Within r2SCAN+rVV10, Sr₂NAt [R3̄m] is found to have a field gradient Vzz (Sr) of 3.76 ×10²¹ V/m², a field gradient's asymmetry (Sr) of 0.00, a quadrupole coupling size (Sr) of 27.8 MHz, a highest NQR line (Sr) of 4.63 MHz, a field gradient Vzz (N) of 0.96 ×10²¹ V/m² and a field gradient's asymmetry (N) of 0.00.

La2Cu7Al12 [P-3] was studied in DFT-r2SCAN, where its states at the Fermi level per eV per atom of its element (La 5d) equals 0.55, its states at the Fermi level per eV per atom of its element (La 4f) equals 0.093, its states at the Fermi level per eV per atom of its element (Cu 3d) equals 0.067 and its states at the Fermi level per eV per atom of its element (Al 3p) equals 0.27.

Within r2SCAN+rVV10, 121Sb Mössbauer spectroscopy of InSbSe₂ [R3̄m] is found to have an isomer shift against InSb (Sb) of -7.14 mm/s, a quadrupole coupling (Sb) of 0.76 mm/s, a field gradient Vzz (Sb) of -1.74 ×10²¹ V/m² and a field gradient's asymmetry (Sb) of 0.00.

Within r2SCAN+U shifted to the HSE06 gap, BiNi2FeO6 [R3] is found to have a refractive index at long wavelengths of 2.40, an electronic permittivity of 5.75, a refractive index at 589 nm of 2.66, a birefringence at long wavelengths of 0.074, a birefringence at 589 nm of 0.085 and an onset of direct absorption at 1 per μm of 2.23 eV.

Ca4CuZn3 [Pmm2] was studied in DFT-r2SCAN, where its interband ε2 (3 eV) equals 3.2 and its interband ε2 (5 eV) equals 3.1.

Ba₃Ag₄Bi₄ [Immm] was studied in r2SCAN+rVV10, where its mean Bader charge (Ba) equals 1.25 e, its mean Bader charge (Ag) equals -0.22 e and its mean Bader charge (Bi) equals -0.72 e.

Within r2SCAN+rVV10, C14H15NO3S [P21] is found to have an electron density of states mass of 9.2 m_e, an effective density of conduction states at 300 K of 7e+20 per cm³, a distance to the next conduction band of 0.00 eV, a hole mass of 9.3 m_e, a hole density of states mass of 6.9 m_e and an effective density of valence states at 300 K of 4.6e+20 per cm³.

Within DFT-r2SCAN, Y₂Co₂AlSn₃ [Cm] is found to have a states at the Fermi level of 0.29 per eV per atom.

Within DFT-r2SCAN, Ca₈MgPd₂ [C2/m] is found to have a colour CIELAB (L*) of 86, a colour CIELAB (a*) of -2, a colour CIELAB (b*) of 13 and a colour CIELAB (C*) of 13.

κ-Zr₉Mo₄Ni was studied in DFT-r2SCAN, where its bulk modulus equals 135 GPa.

Within DFT-r2SCAN, SrCu₂Ga [Pmmn] is found to have an interband ε2 (3 eV) of 4.3 and an interband ε2 (5 eV) of 5.5.

Within r2SCAN+rVV10, KIrCl₆ [F4̄3m] is found to have a mean Bader charge (K) of 0.88 e, a mean Bader charge (Ir) of 1.38 e and a mean Bader charge (Cl) of -0.38 e.